First-principles data

We ran r2SCAN on a neutral germanium vacancy (V_Ge) in SnGe2SiO8 (space group Cmmm, orthorhombic) (cell size N_atoms = 24) and found that its total magnetization of the cell is 4 Bohr magnetons and its largest single-site spin moment (m_max) is 0.522 Bohr magnetons. We ran PBEsol on Cu substituting for Zn (site 3 of 3) in MgZn3O4 (space group Cc) (1 in 12) and found that its total magnetization of the cell is 1 Bohr magnetons and its largest single-site spin moment (m_max) is 0.571 Bohr magnetons. We ran HSE06 on indium substituting for silicon (In_Si) (site 6 of 8) in GeSi11 (space group Fmm2, orthorhombic) (1 in every 33 substituted) (remark: doubtful) and found that its total magnetization of the cell is 0.000 Bohr magnetons and its largest single-site spin moment (m_max) is 0.000 Bohr magnetons. When molybdenum substituting for magnesium (Mo_Mg) in MgAl2O4 spinel (1 in every 8 substituted) is calculated with TASK (remark: doubtful: the run may have ended in a false, metastable or unconverged electronic or spin state), the total magnetization of the cell is 0.007 Bohr magnetons and the largest single-site spin moment (m_max) is 0.000 Bohr magnetons. When lead substituting for silver (Pb_Ag) in orthorhombic AgCNS (1 in every 8 substituted) is calculated with r2SCAN, the total magnetization of the cell is 1 Bohr magnetons and the largest single-site spin moment (m_max) is 0.148 Bohr magnetons. When iron substituting for silicon (Fe_Si) in beta-cristobalite SiO2 (space group I-42d, tetragonal) (1 in every 8 substituted) is calculated with r2SCAN, the total magnetization of the cell is 4 Bohr magnetons and the largest single-site spin moment (m_max) is 3.096 Bohr magnetons. When bismuth substituting for silicon (Bi_Si) in wadsleyite (Mg2SiO4) (space group Imma, orthorhombic) (1 in every 4 substituted) is calculated with r2SCAN-L, the total magnetization of the cell is 1 Bohr magnetons and the largest single-site spin moment (m_max) is 0.239 Bohr magnetons. When carbon substituting for nitrogen (C_N) (next to 2 Ge and 2 Si) in SnGe2Si3N8 (space group Imm2, orthorhombic) (1 in every 16 substituted) is calculated with MS2 (remark: doubtful), the total magnetization of the cell is 0.500 Bohr magnetons and the largest single-site spin moment (m_max) is 0.126 Bohr magnetons. We ran PBEsol on fluorine substituting for oxygen (F_O) (next to 2 Ge) in YAlGeO5 (space group Pbam, orthorhombic) (1 in every 20 substituted) (remark: doubtful: the moment doesn't fit the electron count, so bands are partly filled on this k-mesh) and found that its total magnetization of the cell is 0.559 Bohr magnetons and its largest single-site spin moment (m_max) is 0.070 Bohr magnetons. When hydrogen substituting for oxygen (H_O) in HfGeO4 (space group I4_1/a, tetragonal) (1 in every 16 substituted) is calculated with r2SCAN, the total magnetization of the cell is 1 Bohr magnetons and the largest single-site spin moment (m_max) is 0.175 Bohr magnetons. We ran HSE06 on phosphorus substituting for sulfur (P_S) in CsLiFeS2 (space group Cmme, orthorhombic) (1 in every 12 substituted) and found that its total magnetization of the cell is 23 Bohr magnetons and its largest single-site spin moment (m_max) is 3.523 Bohr magnetons. We ran AM05 on nickel substituting for silicon (Ni_Si) in wurtz-stannite MgCu2SiS4 (1 in every 4 substituted) and found that its total magnetization of the cell is 1.998 Bohr magnetons and its largest single-site spin moment (m_max) is 0.960 Bohr magnetons. We ran PBEsol+D3(BJ) on a neutral gallium vacancy (V_Ga) (site 1 of 8) in ordered GaSe0.375S0.625 (space group P1, triclinic) (cell size N_atoms = 32) (remark: doubtful) and found that its total magnetization of the cell is 0.977 Bohr magnetons. We ran TASK on platinum substituting for boron (Pt_B) in wurtzite BN (1 in every 24 substituted) and found that its total magnetization of the cell is 1 Bohr magnetons and its largest single-site spin moment (m_max) is 0.437 Bohr magnetons. We ran r2SCAN+D3(BJ) on carbon substituting for aluminum (C_Al) in rhombohedral LaAlO3 (space group R-3c, rhombohedral) (1 in every 8 substituted) and found that its total magnetization of the cell is 1 Bohr magnetons and its largest single-site spin moment (m_max) is 0.250 Bohr magnetons. When Sr7TaO8 (space group I4/mmm, tetragonal) (well-separated dopants) is calculated with r2SCAN (remark: doubtful), the total magnetization of the cell is 0.294 Bohr magnetons and the largest single-site spin moment (m_max) is 0.107 Bohr magnetons. When cobalt substituting for copper (Co_Cu) (site 2 of 3) in AgCu7 (space group Fmmm, orthorhombic) (1 in every 28 substituted) is calculated with r2SCAN (remark: doubtful), the total magnetization of the cell is 1.681 Bohr magnetons. When mercury substituting for boron (Hg_B) (site 1 of 4) in Ga3AlB4N8 (space group P3m1, trigonal) (with 25% mercury) is calculated with TASK, the total magnetization of the cell is 1 Bohr magnetons and the largest single-site spin moment (m_max) is 0.835 Bohr magnetons. When Rb substituting for Sr (6-fold site) in Sr2MoO5 (space group C2/m) (1 in 8) is calculated with r2SCAN, the total magnetization of the cell is 1 Bohr magnetons and the largest single-site spin moment (m_max) is 0.466 Bohr magnetons. We ran r2SCAN on zirconium substituting for lanthanum (Zr_La) in La2HfO5 (space group Cmcm, orthorhombic) (1 in every 8 substituted) and found that its total magnetization of the cell is 1 Bohr magnetons and its largest single-site spin moment (m_max) is 0.045 Bohr magnetons. When a neutral scandium vacancy (V_Sc) in LaSc2BiO6 (space group Pmm2, orthorhombic) (cell size N_atoms = 30) is calculated with TASK, the total magnetization of the cell is 0.997 Bohr magnetons and the largest single-site spin moment (m_max) is 0.548 Bohr magnetons. We ran GAM on Fe substituting for In in In2S3 (space group R-3c) (1 in 16) and found that its total magnetization of the cell is 5.004 Bohr magnetons and its largest single-site spin moment (m_max) is 3.724 Bohr magnetons. We ran PBEsol on Ga substituting for Ge in Na2GeS3 (space group P21/c) (12.5% Ga) (remark: doubtful: the moment doesn't fit the electron count, so bands are partly filled on this k-mesh) and found that its total magnetization of the cell is 0.747 Bohr magnetons and its largest single-site spin moment (m_max) is 0.152 Bohr magnetons. When a neutral arsenic vacancy (V_As) (site 3 of 4) in Ga2AlAs3 (space group R3, rhombohedral) (cell size N_atoms = 48) is calculated with OFR2 (remark: doubtful), the total magnetization of the cell is 0.248 Bohr magnetons and the largest single-site spin moment (m_max) is 0.022 Bohr magnetons. When gold substituting for molybdenum (Au_Mo) (6-fold site) in β′-MoO3 (1 in every 8 substituted) is calculated with WC, the total magnetization of the cell is 1 Bohr magnetons and the largest single-site spin moment (m_max) is 0.687 Bohr magnetons. We ran v2-sregTM on Cr substituting for Al in FeAl (space group Pm-3m) (1 in 16) (remark: doubtful) and found that its total magnetization of the cell is 8.81 Bohr magnetons. We ran rVV10 on fluorine substituting for oxygen (F_O) (site 2 of 3) in Sn5O6 (space group P2_1/c, monoclinic) (1 in every 24 substituted) (remark: doubtful: the moment doesn't fit the electron count, so bands are partly filled on this k-mesh) and found that its total magnetization of the cell is 0.556 Bohr magnetons and its largest single-site spin moment (m_max) is 0.033 Bohr magnetons. When ruthenium substituting for cadmium (Ru_Cd) in chalcopyrite CdSnAs2 (space group I-42d, tetragonal) (1 in every 8 substituted) is calculated with PBEsol (remark: doubtful), the total magnetization of the cell is 0.123 Bohr magnetons and the largest single-site spin moment (m_max) is 0.041 Bohr magnetons. When rhenium substituting for gallium (Re_Ga) in hexagonal YGaO3 (space group P6_3cm, hexagonal) (1 in every 6 substituted) is calculated with r2SCAN, the total magnetization of the cell is 4 Bohr magnetons. We ran HSE06 on gallium substituting for germanium (Ga_Ge) (site 2 of 2) in SnGe2SiSe8 (space group P2, monoclinic) (1 in every 8 substituted) and found that its total magnetization of the cell is 1 Bohr magnetons and its largest single-site spin moment (m_max) is 0.070 Bohr magnetons. When the neutral bromine self-interstitial (Br_i) in Na2CdSnBr6 (space group R3, rhombohedral) (cell size N_atoms = 30) is calculated with r2SCAN, the total magnetization of the cell is 1 Bohr magnetons and the largest single-site spin moment (m_max) is 0.249 Bohr magnetons. When rhenium substituting for nickel (Re_Ni) in BaNiO3 (space group P6_3mc, hexagonal) (1 in every 6 substituted) is calculated with HSE06, the total magnetization of the cell is 3 Bohr magnetons and the largest single-site spin moment (m_max) is 1.534 Bohr magnetons.